Calculated properties

With HSE06 hybrid DFT, we obtain for Li3Ta3O8N (space group P-1) (close pair) a shortest N–N distance of 1.581 Å.
With rSCAN, we obtain for a Ta dopant on a Ni site (Ta_{Ni}) (14-fold site) in Ti3Ni4 (space group R-3) (1 in 16) (remark: doubtful: it includes the strain energy of another functional's geometry) an energy of substitution of 1.4 eV.